Simulation summary

WC run on monoclinic GaInBa2O5 (Cm, monoclinic) finished: me* = 0.31 m_e
HSE06+D3(BJ) run on orthorhombic Sn7MgO8 (Amm2, orthorhombic) finished: me* = 0.43 m_e
r²SCAN run on InGaSSe (Pmn21) (remark: doubtful: it relaxed to a cell whose proportions differ from the given one's by over 8%) finished: me* = 0.42 m_e
LDA run on InAl4GaSe5S (Cm) (remark: doubtful) finished: me* = 0.40 m_e
mTASK run on rhombohedral Cd3ZnSTe3 (R3m, rhombohedral) finished: me* = 0.16 m_e
r2SCAN+rVV10 run on BaBi2O6 (P-31m) finished: me* = 0.45 m_e
LDA run on rhombohedral Sn5SiN8 (R-3m, rhombohedral) finished: me* = 0.14 m_e
GGA-PBEsol run on orthorhombic Hg2MgSSe2 (Cmc21, orthorhombic) finished: me* = 0.05 m_e
mTASK run on monoclinic Be2MgHg2Se3Te2 (Cm, monoclinic) finished: me* = 0.21 m_e
mTASK run on orthorhombic MgCa3SO3 (Amm2, orthorhombic) (remark: doubtful) finished: me* = 0.60 m_e
HSE06+D3 run on rhombohedral TiP2S6 (R3, rhombohedral) finished: me* = 1.51 m_e
SCAN run on tetragonal Bi2CaSr4O2 (P4/mmm, tetragonal) finished: me* = 0.16 m_e
r²SCAN run on monoclinic ZrRb2Cl4Br2 (C2/m, monoclinic) (remark: doubtful) finished: me* = 1.95 m_e
GGA-PBEsol run on Li2SnO3 (Cmc21) finished: me* = 0.44 m_e
HSEsol run on rhombohedral AlInSe3 (R3m, rhombohedral) finished: me* = 0.14 m_e
GLLB-SC run on monoclinic MoWSSe3 (P21/m, monoclinic) (remark: doubtful) finished: me* = 0.90 m_e
GGA-PBEsol run on monoclinic InScSi2O7 (C2, monoclinic) finished: me* = 0.52 m_e
r²SCAN run on orthorhombic TlHg2CsSe4 (I222, orthorhombic) finished: me* = 0.35 m_e
LDA run on rhombohedral CdK2Cs2AsP (R3m, rhombohedral) finished: me* = 0.28 m_e
r2SCAN-L run on monoclinic Sr5N2Se2 (C2/m, monoclinic) finished: me* = 0.28 m_e
rVV10 run on rhombohedral LaH2I (R-3m, rhombohedral) finished: me* = 2.07 m_e
GAM run on monoclinic SnBa4GeO8 (Pm, monoclinic) finished: me* = 0.45 m_e
GGA-PBEsol run on orthorhombic Au2Tl2Th2SeS5 (Amm2, orthorhombic) (remark: doubtful) finished: me* = 0.67 m_e
GGA-PBEsol run on monoclinic Zn4SeTe3 (Cm, monoclinic) finished: me* = 0.10 m_e